We ran r²SCAN on AgSO3 [P21/c, #14] and found that its mean Bader charge on silver atoms is 0.78 e, its mean Bader charge on sulfur atoms is 3.27 e and its mean Bader charge on oxygen atoms is -1.35 e.